DFT results

| compound | symmetry | system | method | atomic volume [Å³/atom] |
|---|---|---|---|---|
| barium metavanadate | C2/m, no. 12 | - | DFT (PBEsol) | 17.9 |
| Al3InSb4 | Pmm2, no. 25 | +0.8% uniaxial strain parallel to [100] | PET-MAD-S 1.6 (machine-learned potential) | 30.9 |